First-principles data

crystal; method; average energy of the filled Cu d states [eV]
β-PdCu; r²SCAN; -1.94